{"formula": "ScCu2AlO4", "sg": "C2/m", "case": "(001) biaxial strain, ε = +1%", "xc": "GGA-PBEsol", "remark": "doubtful", "directional harmonic mean hole mass ⟨1/mh*⟩⁻¹ [mₑ]": 5.023}
{"formula": "Ba2InTaO6", "sg": "P4/mmm", "case": "-1.5% (110) biaxial strain, out-of-plane dimension fixed", "xc": "GGA-PBE", "directional harmonic mean hole mass ⟨1/mh*⟩⁻¹ [mₑ]": 0.634}
{"formula": "Bi2Sb2S3Se3", "sg": "R3m", "xc": "r²SCAN+D3(BJ)", "directional harmonic mean hole mass ⟨1/mh*⟩⁻¹ [mₑ]": 0.339}
{"formula": "ScGaO3", "sg": "R32", "xc": "GGA-PBE", "remark": "doubtful", "directional harmonic mean hole mass ⟨1/mh*⟩⁻¹ [mₑ]": 1.429}
{"formula": "Cd5S3Se2", "sg": "R3m", "xc": "GGA-PBEsol", "directional harmonic mean hole mass ⟨1/mh*⟩⁻¹ [mₑ]": 0.228}
{"formula": "rock-salt LiCl", "sg": "Fm-3m", "case": "+2% biaxial strain in the (001) plane", "xc": "GGA-PBE", "remark": "doubtful", "directional harmonic mean hole mass ⟨1/mh*⟩⁻¹ [mₑ]": 1.198}
{"formula": "In5AlAs6", "sg": "Cm", "xc": "LAK", "directional harmonic mean hole mass ⟨1/mh*⟩⁻¹ [mₑ]": 0.138}
{"formula": "ordered W0.25Mo0.75S2", "sg": "Pmm2", "xc": "GFN1-xTB (tight binding)", "remark": "doubtful: it relaxed to a cell whose proportions differ from the given one's by over 8%", "directional harmonic mean hole mass ⟨1/mh*⟩⁻¹ [mₑ]": 0.941, "shear modulus (VRH average) [GPa]": 27.97, "isotropic Young's modulus in the Voigt–Reuss–Hill (VRH) scheme [GPa]": 71.92, "νH": 0.285}